Within HSE06 ΔSCF on r2SCAN+rVV10 geometries, a surface Y atom (bonded to 6 O, and to O of the adsorbate; 1.5 Å below the adsorbate-free surface's top heavy atom; one of 2 alike) beside reacted HCOOH (split into CHO2 (on Y) and H (on O)) on hydroxylated bixbyite Y2O3(111), with 3.1 bridging OH per nm² (coverage 0.52 per nm²) (remark: its lab check passed, but had no case like this; other products may be lower; less sure for a transition metal in a compound) is found to have an Y 3d5/2 relative binding energy (substrate line set to zero) of 0.54 eV.
Within r2SCAN+rVV10 on rev-vdW-DF2 geometries, an ordered monolayer of the phosphonic acid C11H23O3P (R-PO(OH)2 → RPO3H* + ½ H2, R = undec-10-enyl) on Au(111) (clean surface) (packing density 3.92 molecules/nm², 2 per supercell) (remark: this kind of calculation missed its lab check; such changes were mostly too negative; without the herringbone reconstruction) is found to have a change in work function after coating (Δφ) of -0.47 eV.
Within r2SCAN on r2SCAN+rVV10 geometries, a surface O atom (bonded to H and Al, and to Si of the adsorbate; donating an H bond to Cl; 0.2 Å above the adsorbate-free surface's top heavy atom) beside reacted SiH2Cl2 (split into ClH2Si (on O) and Cl (on Al)) on OH-terminated α-Al2O3(1-102) with terminal and bridging OH densities of 4.1 and 4.1 nm⁻², respectively (adsorbate coverage of 0.82 per nm²) (remark: other products may be lower) is found to have an atoms-in-molecules (AIM) charge on O in the ground state of -1.55 e and a Bader atomic charge q(O) in the core-hole final state, hole charge counted of -0.91 e.
Within harmonic transition-state theory on optB88-vdW//rev-vdW-DF2, the reaction TiCl4* → TiCl3* + Cl* on Si-terminated C54-TiSi2(111) precovered with 5.9 I per nm² (1.36 nm² cell) (remark: the same calculation in rev-vdW-DF2 missed its lab check on clean surfaces' barriers; the layer has a lower arrangement that the search missed; only an estimate, as no saddle converged; may be too fast, as any rise to the separated fragments isn't counted) is found to have a log10 of the rate constant of the forward reaction in s⁻¹ at 200 °C of 6.0, a log10 of the rate constant of the forward reaction in s⁻¹ at 300 °C of 7.0 and a log10 of the rate constant of the forward reaction in s⁻¹ at 400 °C of 7.6.
S on O's site next to W on Hf's site in monoclinic HfO2 [P21/c] (charge 0, spin 1, on the O site with 3 Hf at a mean 2.08 Å, about C1 symmetry, nucleus: Hf with 7 O at 2.04 to 2.23 Å, 3.49 Å from the atom with the most spin) was studied in DD-PBE0 on HSE06 geometries (remark: hardly checked against measurements for such a metal; the isotropic part lacks core polarization), where its isotropic component of the ¹⁷⁷Hf hyperfine tensor equals 5.59 MHz and its axial part (A∥ − A_iso)/2 of the ¹⁷⁷Hf hyperfine tensor equals 0.27 MHz.
Within r2SCAN ΔSCF on r2SCAN+rVV10 geometries, an N atom (in C6H16NSi; bonded to 2 C and Si, and to Al of the surface) of reacted SiH3(NiPr2) (split into C6H16NSi (on Al and N) and H (on Al)) on AlN(10-10) (clean surface) (adsorbate coverage of 1.08 per nm²) (remark: its lab check passed, but had no case like this; other products may be lower) is found to have an E_B(N 1s) (adsorbate-free surface E_vac = 0, calibrated to one experimental line) of 404.60 eV, a N 1s relative binding energy (substrate line set to zero) of 3.49 eV, an initial-state contribution to the N 1s core-level shift relative to the substrate peak of 3.17 eV and a ΔBE_final(N 1s) vs. substrate peak of 0.32 eV.
Within a mean-field microkinetic model on r2SCAN+rVV10//rev-vdW-DF2 (worse than guessing on published processes), thermal ALD of MoSi2 by sequential Mo(C6H6)2, then SiCl4, then H2 exposures on Mo/Si-terminated tetragonal-phase MoSi2(110) (doses: 10 Pa for 2 s then 100 Pa for 10 s then 100 Pa for 10 s, with 5 s purges) (remark: this model missed its lab check; the model has no sink for the precursor's carbon, so any that stays limits growth; no sign that the precursor is stable) is found to have an upper temperature limit of the ALD window (scanned from 50 to 400 °C) of 225 °C.
Within HSE06 at r2SCAN's lattice, substitutional Si on the Al site in AlAs (aluminum arsenide) (charge +1, Td symmetry, atom: the defect's Si, with 4 As as neighbours) is found to have a highest single-atom vibrational wavenumber in a 64-site cell with one k-point and all other atoms frozen of 354 cm-1.
Within r2SCAN, an O atom (bonded to 4 In; 2.91 Å from the defect) at interstitial H (charge +1; as a hydroxyl; nearest metals In at 2.4 Å, In at 2.4 Å, In at 2.8 Å, In at 2.9 Å and In at 2.9 Å) in In-Ga-O in the amorphous phase (In:Ga at. ratio 3:1) (remark: such values missed their lab check; a learned potential made the glass) is found to have an electric quadrupole coupling constant C_Q of the O-17 nucleus of -2.45 MHz and a η_Q of 0.63.
Within r2SCAN + T-matrix, substitutional Se on the O site in MgO (magnesium oxide) (neutral charge state) (remark: not checked against measurements) is found to have a lowest phonon scattering resonance frequency (sharp or broad) from phase-shift analysis of 5.2 THz.
Within HSE06 on r2SCAN geometries, a Zn atom (bonded to 5 O; to 6 O without the defect; 2.71 Å from the defect) at interstitial H (charge -1; as a hydroxyl; nearest metals Ga at 2.3 Å, Ga at 2.4 Å, Ga at 2.4 Å, Zn at 2.7 Å and Ga at 3.1 Å) in Ga-Zn-O in the amorphous phase (Ga:Zn at. ratio 5:1) (remark: such values missed their lab check; a learned potential made the glass; metals trap two of the electrons; includes a lasting rearrangement of the glass) is found to have a nuclear quadrupole coupling constant C_Q of ⁶⁷Zn of -14.0 MHz.
Within rev-vdW-DF2, a single P adatom on bare tetragonal W2N(001), of the β-Mo2N type (remark: the same calculation in r2SCAN+rVV10 missed its lab check on barriers; the surface is metastable, as it has a lower form) is found to have a hopping barrier along the easiest diffusion direction of 2.169 eV and an E_a for hopping along the second-fastest diffusion direction of 2.208 eV.
An H atom (neighbours Zn at 1.89 Å (which has 4 O), In at 1.94 Å (5 O), In at 2.06 Å (6 O), In at 2.26 Å (5 O); nearest O at 2.43 and 2.45 Å) at an O vacancy holding one H (charge +1; as H on metal; the missing O was bonded to 3 In and 1 Zn; nearest metals In at 1.8 Å, In at 2.0 Å, Zn at 2.2 Å, In at 2.4 Å and In at 3.4 Å) in In-Zn-O in the amorphous phase (In:Zn at. ratio 5:1) was studied in HSE06 on r2SCAN geometries (remark: such values missed their lab check, which had only other elements; a learned potential made the glass; includes a lasting rearrangement of the glass; the sign means little, as η is near 1), where its electric quadrupole coupling constant C_Q of the ²H nucleus equals -0.014 MHz and its η_Q equals 0.93.
Within TASK, interstitial O near the a-HfO2/a-InGaZnO4 interface (0.7 Å into the amorphous InGaZnO4 layer from interface #2, charge-+1 geometry bonded to 1 Hf + 1 In + 1 O, charge--2 geometry bonded to 2 Hf + 1 In) (remark: one site in one model; the glass itself may hold the carrier; the defect moves or rebonds away from this site; the same calculation in HSE06 missed its lab check) is found to have a defect level (0/-2) above E_V of a-InGaZnO4 of 1.67 eV.
Within r2SCAN molecular dynamics, one impact of a neutral 25 eV Xe atom on clean (100) surface of silicon with buckled dimers in a p(2×2) arrangement (incidence: normal, aim offset: 0.1 Å from the highest Si, impact parameters: 0.10 Å (Si, top) and 1.82 Å (Si, 1.4 Å below top), slab: 0 K, depth origin: highest host atom (negative = above)) (remark: one trajectory, not a mean) is found to have a kinetic energy of the impinging particle at a simulation time of 1.3 fs of 25.00 eV, a kinetic energy of the impinging particle at a simulation time of 11.6 fs of 24.89 eV, a kinetic energy of the impinging particle at a simulation time of 22.4 fs of 24.29 eV, a kinetic energy of the impinging particle at a simulation time of 33.4 fs of 22.58 eV, a kinetic energy of the impinging particle at a simulation time of 45.1 fs of 17.64 eV and a kinetic energy of the impinging particle at a simulation time of 47.6 fs of 16.07 eV.
An O atom (bonded to 2 Ga and 2 Zn; 3.03 Å from the defect) at an O vacancy (charge +2; the missing O was bonded to 2 Ga and 1 Zn; nearest metals Ga at 2.3 Å, Zn at 2.4 Å, Ga at 2.6 Å, Ga at 3.5 Å and Ga at 3.6 Å) in amorphous In-Ga-Zn-O (In:Ga:Zn = 1:4:1) was studied in LAK on r2SCAN geometries (remark: such values missed their lab check; a learned potential made the glass; the sign means little, as η is near 1), where its electric quadrupole coupling constant C_Q of the O-17 nucleus equals -2.29 MHz.
2D SiS (monolayer, SnS prototype) (after relaxation of an initially polar structure) was studied in LDA (remark: not checked against measurements; the polarization's branch is taken from another method; another form is lower than the polar one), where its 2D polarization (in-plane) equals 632 pC/m and its effective charge per metal atom averaged over the polar displacement equals 4.3 e.
Within r2SCAN on HSE06 geometries, B on N's site in h-BN [P63/mmc] (at the measured lattice, charge +1, spin 1/2, about C1 symmetry, nucleus: B with 2 N at 1.41 to 1.44 Å and 1 B at 1.71 Å, 1.71 Å from the atom with the most spin) (remark: the state is in doubt; in a test radical the isotropic part was over 25% off the all-electron value) is found to have an isotropic ¹¹B hyperfine coupling constant of 75.4 MHz and an axial part b of the boron-11 hyperfine tensor (where A∥ = a + 2b) of 12.9 MHz.
Within r2SCAN, substitutional S_Al at the coincidence boundary between NiAl (110) and N-terminated wz-AlN (000-1) (interfacial solute density of one atom per 0.93 nm², 8:11 surface cells in coincidence at 12.4°, AlN side strained by 3.7% and -2.7%) (remark: this method missed its lab check; an idealized interface, with no sites tried inside the AlN; a lower, rearranged form isn't counted; the conductor would break within itself first) is found to have a Rice-Wang change in cleavage work per impurity atom (negative when embrittling), impurity left on the NiAl side of the cleaved interface of -1.15 eV and a solute effect on work of separation, ΔW_sep per unit area, solute on the NiAl cleavage surface of -0.20 J m⁻².
the gas-phase dissociative ionization e⁻ + PMe2(NEtMe) → PMe2⁺ + NEtMe + 2 e⁻ was studied in CCSD(T)//ωB97X-D3(BJ) (remark: not checked against measurements), where its thermochemical threshold at 0 K equals 10.93 eV.
The reaction AlCl3 → AlCl2* + Cl* (dissociative adsorption) on Co(0001) surface, no adsorbates or surface termination groups (slab model with a 0.84 nm² lateral cell) was studied in rev-vdW-DF2//r2SCAN+rVV10 (remark: not checked against measurements), where its adsorption energy before reaction (negative if bound) equals -1.78 eV and its reaction energy at the most stable site found, from separated reactants to product equals -1.92 eV.
Within PBEsol, Ti72B18N10 in amorphous form (generated by melt quenching) (remark: a learned potential made the glass) is found to have a typical nearest-neighbor distance r_NN among N atoms of 3.23 angstrom, a typical separation between each N atom and its closest B atom of 3.06 angstrom, a typical separation between each N atom and its closest Ti atom of 2.01 angstrom, a typical nearest-neighbor distance r_NN among B atoms of 1.82 angstrom, a typical separation between each B atom and its closest Ti atom of 2.24 angstrom and a typical nearest-neighbor distance r_NN among Ti atoms of 2.65 angstrom.
Within r2SCAN+rVV10 with HSE06 band edges, substitutional Mn on the In site in InSb (indium antimonide) (optimal growth conditions for doping, Mn at -0.21 eV and In at -0.02 eV on a chemical-potential scale where the pure elements are 0) (remark: an unsure finite-size correction; not checked against measurements) is found to have a formation energy at the VBM for charge state -1 of 1.06 eV and a ΔH_f (E_F = E_VBM + E_g/2) of 0.88 eV.
Within r2SCAN, NiSi2(111)/TiN(111) coincidence interface with Si and N terminations respectively, Ni on a Si site (antisite on an Si site, 1.7 Å from the interface, 0.88 nm²/antisite, 7:12 matched surface cells, rotated 10.9°, TiN strained by -2.8%/-2.8%) (remark: not checked against measurements; an idealized interface, with no sites tried inside the TiN) is found to have an energy of the segregated solute minus that of the solute on a substitutional site in bulk NiSi2 of 0.75 eV.